DFT results

According to r²SCAN+U, InTaVO6 (space group C2/c, No. 15) has a computed Eg of 1.06 eV.